DFT results

Ga₅InSe₆, two-dimensional (2D) nanosheet
functional: SevenNet-l3i5 (machine-learned potential)
remark: doubtful: the cell and its end members may not have kept one structure
alloy formation energy referenced to the corresponding InSe and GaSe sheets: 8.180 meV atom⁻¹